* reactant complex of the gas-phase reaction Hf(CH3O)3Cp + C6H5OH → Hf(OC6H5)(CH3O)3 + CpH, singlet; second reactant: a molecular model of a phenolic hydroxyl; surface modeled: an oxidised carbon mask, or a resist: ωB97X-D3(BJ) ΔS(298 K, 1 bar) relative to separated reactants -193.0 J/(mol K), Hirshfeld charge of the first reactant fragment 0.06 e
* α-NbPd₃: PBEsol + Boltzmann transport (remark: the same calculation in r2SCAN missed its lab check) electrical resistivity due to phonon scattering at 295 K, current along a 10.7 micro-ohm cm, electrical resistivity due to phonon scattering at 295 K, current along c 18.0 micro-ohm cm, orientationally averaged phonon-limited resistivity at 295 K 12.4 micro-ohm cm
* Si(111), with one F on each top Si atom, etch step (*Si)3Si• + CH2F2(g) → (*Si)3SiF + CH2F(g) (the dangling bond taking F from CH2F2), 1.15 nm² cell: r²SCAN+rVV10 (remark: not checked against measurements) adsorption energy before reaction (negative if bound) -0.26 eV, energy change of reaction, separated reactants to products after desorption -0.58 eV, energy change from the separated reactants to the products as adsorbed, desorption not included -0.70 eV, desorption energy of the gaseous reaction product 0.12 eV
* gas-phase dissociative electron attachment e⁻ + Rh(MeCp)(CO)2 → Rh(CO)2⁻ + MeCp: r²SCAN-D4//ωB97X-D3(BJ) (remark: not checked against measurements) 0 K thermochemical threshold energy 1.45 eV
* CaNi2P2 (I4/mmm): r2SCAN (remark: not checked against measurements) P-p fraction of the projected DOS at the Fermi energy 30 %, P d-state weight in the summed PDOS at EF 1 %
* wurtzite Al₀.₇₅Sc₀.₂₅N doped with 2.08% Lu on the cation sites, fully relaxed, single Al₃₅Sc₁₂LuN₄₈ SQS, single domain: HSE06 (remark: the same calculation in r2SCAN+rVV10 missed its lab check) d33 15.3 pm/V, d31 -5.7 pm/V, d15 -2.6 pm/V, substrate-clamped piezoelectric response d33,f along c 9.26 pm/V
* adsorbed layer of B atoms on Ru(101̄1), A = 0.93 nm²: rev-vdW-DF2 Φ(θ = 11.9 nm⁻²) 5.04 eV, mean Bader charge per adsorbate at 11.9 per nm² -0.03 e, Φ(θ = 15.1 nm⁻²) 5.02 eV, mean Bader charge per adsorbate at 15.1 per nm² -0.03 e, Φ(θ = 17.3 nm⁻²) 5.21 eV, mean Bader charge per adsorbate at 17.3 per nm² -0.05 e
* adsorbate-free Rh (111) facet, surface Rh atom (bonded to 9 Rh, and to Si of the adsorbate; 0.1 Å above the adsorbate-free surface's top heavy atom; one of 3 alike) beside reacted SiI4 (split into ISi (on Rh) and 3 × I (on Rh)), surface concentration Γ = 1.01 nm⁻²: r²SCAN+rVV10 (remark: other products may be lower) shortest Rh–Rh bond 2.62 Å, maximum Rh–Rh bond length 2.78 Å, bond length between surface Rh and adsorbate Si 2.27 Å
* the 180° domain wall on (10-10) in wurtzite GaN, the zigzag inversion boundary IDB*, at +2% biaxial strain across the polar axis: LDA on r²SCAN+rVV10 geometries (remark: not checked against measurements) γDW 308.3 mJ/m², barrier to domain-wall propagation by one step, whole wall moving together 483.4 mJ/m²
* F dopant at the O site of amorphous In-Ga-O with cation ratio In:Ga = 1:1, at the oxygen site bound to gallium at 1.88 and 1.90 Å and to indium at 2.18 Å before defect formation: r2SCAN (remark: a learned potential made the glass; not checked against measurements; one site in one model; may include the glass's own relaxation) charge-state transition level (-/+) under the CBM -0.76 eV
* removal of one fluorine atom from an isolated GeFBr molecule to leave GeBr: B2GP-PLYP-D3(BJ)//ωB97X-D3(BJ) (remark: not checked against measurements) BDE(0 K) 5.35 eV
* TiCr₂ (Fd3̄m), (001)-oriented single crystal, current in the (001) plane at 90° to [110], completely diffuse boundary scattering at the surfaces: r²SCAN + a Boltzmann size-effect model (remark: not checked against measurements; its bulk resistivity comes from a calculation that missed its lab check) resistivity at 295 K for a film thickness of 5 nm 26.4 micro-ohm cm, resistivity at 295 K for a film thickness of 10 nm 20.7 micro-ohm cm, resistivity at 295 K for a film thickness of 20 nm 17.4 micro-ohm cm